First-principles data

- Ba₃TiSn₂O₉ [#164]: HSE volume 13.5 Å^3/atom
- α′-Ag₃In: MS-PBEl theoretical bandgap 0.00 eV
- GaAl₃As₄ [#38]: r²SCAN cell length a 4.016 Å, b-axis lattice constant 8.028 Å, cell parameter along the c axis 11.34 Å, crystallographic density D_x 4.090 g/cm^3, nearest-neighbor distance averaged over all atoms 2.456 Å
- BaCu₂HfS₄ [#23]: r²SCAN lowest optical-branch frequency at the BZ center (negative for an imaginary mode) 28.85 cm⁻¹, ⟨ε_∞⟩ 5.890, orientationally averaged refractive index in the long-wavelength limit 2.427
- KLaSe₂ [#194]: HSE06+BSE (remark: doubtful) lowest direct exciton binding energy 0.509 eV, refractive index at λ = 589 nm from the Bethe–Salpeter equation 2.599
- TaIrPtAl [#160]: GGA-PBEsol highest zone-center phonon frequency of the computed cell 255.4 cm⁻¹
- TiMo₃S₄Te₄ [#156]: r²SCAN+D3(BJ) (remark: without LO-TO splitting) highest Γ-point phonon frequency 432 cm⁻¹
- MgCd₂PbSSe₃ [#6]: LDA volume 26.4 Å^3/atom